rutile SnO2, aluminum substituting for tin, charge 0, spin 1/2, about C2v symmetry, nucleus: Sn with 6 O at 2.03 to 2.21 Å, 2.21 Å from the atom with the most spin, mean of 2 alike / PBEsol on HSE06 geometries (remark: the isotropic part lacks core polarization) / isotropic ¹¹⁹Sn hyperfine coupling a: 138 MHz / axial ¹¹⁹Sn hyperfine coupling b (A∥ = a + 2b): 4.25 MHz
A-type La2O3, vacancy on the lanthanum sublattice, charge -2, spin 1/2, about Cs symmetry, nucleus: La with 8 O at 2.34 to 2.88 Å, 2.75 Å from the atom with the most spin / HSE06 (remark: this charge is never the stable one; the state is in doubt; the isotropic part lacks core polarization) / principal ¹³⁹La hyperfine value (smallest in size): -20.4 MHz / principal ¹³⁹La hyperfine value (middle in size): -21.0 MHz / principal ¹³⁹La hyperfine value (largest in size): -25.3 MHz
zircon (ZrSiO4), vacancy on the zirconium sublattice, charge -4 / r2SCAN (remark: such values missed their lab check) / initial-state O 1s binding-energy shift from the perfect crystal (mean over 4 atoms 2.2 Å from the defect's centre): -2.25 eV / initial-state O 1s binding-energy shift from the perfect crystal (mean over 4 atoms 2.5 Å from the defect's centre): -2.00 eV
amorphous Al2O3 with 7.2 F per nm², surface Al atom (bonded to F and 4 O, and to Cl of the adsorbate; 1.8 Å below the adsorbate-free surface's top heavy atom) beside intact adsorbed SiMe3Cl, coverage 0.90 per nm² / r2SCAN ΔSCF on r2SCAN+rVV10 geometries (remark: its lab check passed, but had no case like this; one small patch, and a learned potential made the glass; the surface is metastable, as it has a lower form; its calibration, in a metal, may not carry over) / core-level Al 2p3/2 binding energy (from the vacuum level of the adsorbate-free surface, calibrated to one measured line): 81.88 eV
free-standing (110) slab of nonpolar orthorhombic (Pbcn) Hf0.5Zr0.5O2 with 2 cation layers, indexed on a 5.0 × 5.7 × 5.2 Å cell, Hf and Zr in alternate planes, bare / HSE06 on r2SCAN+rVV10 geometries (remark: not checked against measurements; the film left that phase as it relaxed, and what it became depends on the search; the k-mesh can miss a band edge) / ionisation energy (mean of both faces): 7.31 eV / electron affinity (mean of both faces): 1.59 eV / calculated band gap (counting any surface states): 5.7 eV
reaction of the F⁻ anion with Ge(SiH3)(OH)2–SiH3 (model compound for SiGe) that cleaves the Ge–Si linkage in water, 4 further explicit waters, etchant at 1 mol/L, associative path / LC-ωPBE-D3(BJ)/SMD//B3LYP-D4 (remark: this method missed its lab check) / Gibbs energy of the reactant complex relative to the separated reactants (25 °C): 22.5 kJ/mol / Gibbs energy of the first transition state relative to the separated reactants (Ge-F forms, 25 °C): 39.1 kJ/mol / Gibbs energy of the first intermediate relative to the separated reactants (adduct, 25 °C): 34.9 kJ/mol / Gibbs energy of the second transition state relative to the separated reactants (Ge-Si breaks, 25 °C): 137.4 kJ/mol / Gibbs energy of the second intermediate relative to the separated reactants (with the bond broken and a new group on the center, 25 °C): 132.5 kJ/mol / Gibbs energy of the third transition state relative to the separated reactants (2 H transfers, 25 °C): 144.5 kJ/mol
surface-bound NO on the (10-11) facet of ruthenium, 0.93 nm² cell / optB88-vdW//rev-vdW-DF2 / mean adsorption energy per adsorbate (negative if bound) (1.1 per nm²): -2.99 eV / mean adsorption energy per adsorbate (negative if bound) (3.2 per nm²): -2.99 eV / mean adsorption energy per adsorbate (negative if bound) (4.3 per nm²): -2.97 eV / mean adsorption energy per adsorbate (negative if bound) (7.6 per nm²): -2.81 eV / mean adsorption energy per adsorbate (negative if bound) (8.6 per nm²): -2.81 eV / mean adsorption energy per adsorbate (negative if bound) (9.7 per nm²): -2.79 eV
Ru(0001) surface covered by disordered RuO2 with 3.8 OH/nm² (Ru native-oxide model), reaction Hacac → acac* + H* (by O-H scission; Hacac = acetylacetone (enol)), 1.57 nm² cell / r2SCAN+rVV10 (remark: one patch of a glass that a learned potential made) / H-O distance at the transition state (a bond that the reaction forms): 1.23 Å / O-H distance at the transition state (a bond that the reaction breaks): 1.22 Å / lower bound on the transition state's imaginary frequency: 1251 cm-1
amorphous InGaZnO4 cooled from the melt at 270 K/ps, 11 O atoms (those within 4 Å of the defect) at an O vacancy (charge 0; the missing O was bonded to 1 In, 1 Ga and 2 Zn; nearest metals Zn at 1.7 Å, Zn at 1.7 Å, Ga at 1.7 Å, In at 2.4 Å and In at 3.4 Å) / r2SCAN (remark: not checked against measurements; a learned potential made the glass; includes a lasting rearrangement of the glass) / mean initial-state O 1s binding-energy shift (relative to the same atoms without the defect): -0.25 eV
gas-phase dissociation ZnMe(OiPr) → Zn(OiPr) + CH3 / CCSD(T)//ωB97X-D3(BJ) (remark: not checked against measurements) / bond dissociation energy at 0 K: 3.28 eV
vacant O site near the interface of the Hf0.5Zr0.5O2/SiO2 stack on the (001) face of Si, 0.4 Å into the amorphous SiO2 from interface 3, the second interface of SiO2 with Hf0.5Zr0.5O2, at a site bonded to 1 Hf + 1 Si + 1 Zr / r2SCAN (remark: one site in one model; shallow levels aren't counted) / stable charge across the gap of Si: 0.00 e
zinc-blende GaAs (F-43m), interstitial O / DD-RSH-CAM / distance from the O atom to its nearest neighbour, As (charge 0): 1.74 Å / distance from the O atom to its nearest neighbour, Ga (charge -2): 2.04 Å
Cl⁻ + AlCl(OSiH3) dissociation channel of isolated AlCl2(OSiH3)⁻ / ωB97M-V//ωB97X-D3(BJ) (remark: not checked against measurements) / dissociation energy at 0 K: 2.52 eV
the first intermediate in the aqueous cleavage of the Si-O bond of SiF3-OSi(OH)F2 (a cluster model of SiO2) by water, 3 further explicit waters, in pure water, associative path; at this point: adduct / B3LYP-D4/C-PCM / Si-O distance (bond to the leaving group): 1.636 Å
NiAl(110) (clean surface), C atom (bonded to 3 H and N; C-N 1.45 Å; one of 2 alike) of intact adsorbed Ti(NMe2)4, coverage 1.08 per nm² / PBEsol ΔSCF on r2SCAN+rVV10 geometries (remark: not checked against measurements; the hole is probably overscreened in this small cell; a charge-transfer final state, so the main line may lie higher) / core-level C 1s binding-energy shift (relative to C bonded to 3 H and N in gaseous Ti(NMe2)4, after adding the adsorbate-free surface's work function): 0.34 eV
gas-phase reaction SnCl3(NMe2) → SnHCl3 + MeN=CH2 / transition-state theory on CCSD(T)//PBE0-D3(BJ) (remark: not checked against measurements) / log10 of the high-pressure rate constant in s⁻¹ (200 °C): -14.6 / log10 of the high-pressure rate constant in s⁻¹ (300 °C): -9.7 / log10 of the high-pressure rate constant in s⁻¹ (400 °C): -6.3
MoBr4 + Cl channel of gas-phase MoClBr4 dissociation / CCSD(T)//ωB97X-D3(BJ) (remark: not checked against measurements; some of this molecule's thresholds have a large triples correction) / bond dissociation energy at 0 K: 1.85 eV
Sn at the Σ3 (112) coherent twin (symmetric tilt about [1-10]) in bcc Mo, substituting for Mo, 2.74 solute atoms per nm² / PBEsol + Landauer transport (remark: the same calculation in r2SCAN missed its lab check on pure metals' clean boundaries; may not be converged) / specific resistance added to the clean boundary's: 0.199 fΩ m² / specific resistance: 0.847 fΩ m² / mean electron reflection probability: 51.2 % / Landauer conductance per area: 0.6045 ×10¹⁵ S/m²
amorphous 3:1:2 indium-gallium-zinc oxide, Zn atom (bonded to 5 O; 2.45 Å from the defect) at interstitial H (charge -1; as H on metal; nearest metals In at 1.7 Å, Zn at 2.4 Å, Zn at 2.4 Å, Zn at 2.5 Å and In at 2.8 Å) / r2SCAN (remark: not checked against measurements; a learned potential made the glass; usually not the lowest form at this charge; without the cell's charged background, about 0.2 eV higher per unit of positive charge; with the core hole its sign may differ) / initial-state Zn 1s binding-energy shift (relative to its element's mean in the defect-free film): -0.48 eV / initial-state Zn 1s binding-energy shift (relative to the same atom without the defect): -0.06 eV
Al3Sc (Pm-3m), free-standing 0.78 nm diameter [111] nanowire, 20 atoms per repeat, as Al15Sc5 / RPBE on rescaled r2SCAN geometries (remark: this method missed its lab check on elements' work functions; run without spin, though it may be magnetic) / work function: 3.72 eV
amorphous 4:2:3 indium-gallium-zinc oxide, Zn atom (bonded to 4 O; 2.98 Å from the defect) at interstitial H (charge -1; as H on metal; nearest metals In at 1.8 Å, Zn at 2.3 Å, In at 2.8 Å, Zn at 3.0 Å and Zn at 3.1 Å) / LAK on r2SCAN geometries (remark: such values missed their lab check; a learned potential made the glass; usually not the lowest form at this charge) / quadrupole coupling C_Q of ⁶⁷Zn: -13.7 MHz
the aqueous cleavage of the Si-C bond of Si(OH)3-CH2CH2SiH3 (a cluster model of SiC or SiCO) by HF2⁻, 3 further explicit waters, etchant at 1 mol/L, direct path with no adduct / r2SCAN-D4/SMD//B3LYP-D4 (remark: this method missed its lab check) / Gibbs energy of the reactant complex relative to the separated reactants (25 °C): 0.1 kJ/mol / Gibbs energy of the transition state relative to the separated reactants (Si-F forms, Si-C breaks and H transfer, 25 °C): 143.0 kJ/mol / Gibbs energy of the product complex relative to the separated reactants (25 °C): -107.1 kJ/mol
wurtzite AlN (P63mc), interstitial H / HSE06 / distance from the H atom to its nearest neighbour, N (charge +1): 1.01 Å
monoclinic HfO2, complex of interstitial hydrogen and nitrogen substituting for oxygen, charge +1, spin 1/2, on the O site with 3 Hf at a mean 2.08 Å, about C1 symmetry, nucleus: Hf with 6 O at 2.03 to 2.21 Å and 1 N at 2.50 Å, 2.5 Å from the atom with the most spin / HSE06 (remark: this charge is never the stable one) / net spin on the atom (in its Voronoi cell): 0.022 electrons / net p spin on the atom (in its PAW sphere): 0.003 electrons / net d spin on the atom (in its PAW sphere): 0.011 electrons